Simulation summary

crystal	symmetry	method	calculated band gap [eV]
chalcopyrite beryllium silicon nitride	#122	PBEsol+D3(BJ)	3.44
SrMg2SbBi	#156	PBEsol0	1.97